Computed values

Crystal	Functional	Segregation energy per defect [eV]	Boundary energy [J/m²]	Excess volume [Å]	Specific resistance [fΩ m²]
Σ5(210) boundary in Co with co-segregated H (interstitial positions 2 and 3) and P (small-volume substitutional position)	r2SCAN	-0.603	-0.672	0.901	1.390